Calculated properties

formula, functional, energy difference ΔE with respect to the C222 phase [meV per atom]
CuPt-ordered In0.5Ga0.5Sb, DFT-PBEsol, -73.48